Task: estimate the HSE06 on r2SCAN geometries result for an In atom (bonded to 4 O; 3.44 Å from the defect) at an O vacancy holding two H (charge +2; as one H on metal and a hydroxyl; the missing O was bonded to 1 In, 1 Ga and 1 Zn; nearest metals Zn at 1.9 Å, In at 2.1 Å, Ga at 2.7 Å, Zn at 3.4 Å and Zn at 3.4 Å) in a-InGaZnO$_{4}$ (low density, 5.53 g/cc) (remark: such values missed their lab check, which had only other elements; a learned potential made the glass).
Answer: C_Q (e²qQ/h) of ¹¹⁵In 347 MHz